DFT results

1. Ba2HfO4 (barium hafnium oxide) (space group Pbam): r2SCAN shifted to the HSE06 gap index of refraction along a at a wavelength of 589 nm 2.00, real part of the refractive index for E ∥ b at 589 nm 1.99, real part of the refractive index for E ∥ c at 589 nm 2.04
2. V3Li2SbO8 (space group R-3m): r2SCAN+U shifted to the HSE06 gap refractive index for 589 nm light polarised normal to the c axis 2.21, real part of the refractive index for E ∥ c at 589 nm 2.03
3. CaMg2FeH8 (calcium magnesium iron hydride) (space group P-3m1): r2SCAN shifted to the HSE06 gap refractive index for 589 nm light polarised normal to the c axis 2.04, real part of the refractive index for E ∥ c at 589 nm 2.01
4. GdLi3I2Br4 (space group C2): r2SCAN+rVV10 shifted to the HSE06 gap refractive index (589 nm, 51° from c) 1.88, real part of the refractive index for E ∥ b at 589 nm 1.90, principal refractive index at 589 nm (33° from a) 1.93
5. CuGdSrTeSe2 (space group Cmcm): r2SCAN+rVV10 shifted to the HSE06 gap index of refraction along a at a wavelength of 589 nm 2.95, real part of the refractive index for E ∥ b at 589 nm 2.83, real part of the refractive index for E ∥ c at 589 nm 3.02
6. Na3Sr3Bi2P (sodium strontium bismuth phosphide) (space group P-62m): r2SCAN+rVV10 shifted to the HSE06 gap refractive index for 589 nm light polarised normal to the c axis 4.05, real part of the refractive index for E ∥ c at 589 nm 3.19
7. InTl2SbBr6 (space group R3): r2SCAN shifted to the HSE06 gap with spin–orbit coupling refractive index for 589 nm light polarised normal to the c axis 2.86, real part of the refractive index for E ∥ c at 589 nm 2.76
8. Bi4Ba8H2O (space group I4/mmm): r2SCAN shifted to the HSE06 gap with spin–orbit coupling refractive index for 589 nm light polarised normal to the c axis 3.53, real part of the refractive index for E ∥ c at 589 nm 3.81
9. AgNbO7Se2 (space group Cmcm): r2SCAN+rVV10 shifted to the HSE06 gap index of refraction along a at a wavelength of 589 nm 2.05, real part of the refractive index for E ∥ b at 589 nm 2.25, real part of the refractive index for E ∥ c at 589 nm 2.30
10. CsLiSrBr4 (cesium lithium strontium bromide) (space group P21/m): r2SCAN+rVV10 shifted to the HSE06 gap real part of the refractive index for E ∥ b at 589 nm 1.76, refractive index at 589 nm normal to the bc plane 1.76, real part of the refractive index for E ∥ c at 589 nm 1.78
11. Ag2PdAuCl6 (silver palladium gold chloride) (space group P1): r2SCAN+rVV10 shifted to the HSE06 gap index of refraction at 589 nm along a principal axis tilted 47° from b 2.30, principal refractive index at 589 nm (15° from a) 2.64, refractive index (589 nm, 39° from c) 3.74
12. Ca2Te3O8 (space group C2/c): r2SCAN shifted to the HSE06 gap principal refractive index at 589 nm (41° from a) 1.82, real part of the refractive index for E ∥ b at 589 nm 1.84, refractive index (589 nm, 35° from c) 1.95